DFT results

DD-RSH-CAM gives a substitutional H impurity at the O site (H(O)) in tausonite (O₃SrTi) a distance between H and its nearest neighbor Ti in the +1 charge state of 2.08 angstrom, a displacement of H from the lattice site in charge state +1 of 0.00 angstrom, a distance between H and its nearest neighbor Ti in the 0 charge state of 2.05 angstrom and a displacement of H from the lattice site in charge state 0 of 0.02 angstrom.
DD-RSH-CAM predicts that H on O's site in rutile TiO2 [P42/mnm] has a distance between H and its nearest neighbor Ti in the +1 charge state of 2.08 angstrom, a displacement of H from the lattice site in charge state +1 of 0.01 angstrom, a distance between H and its nearest neighbor Ti in the 0 charge state of 2.01 angstrom and a displacement of H from the lattice site in charge state 0 of 0.08 angstrom.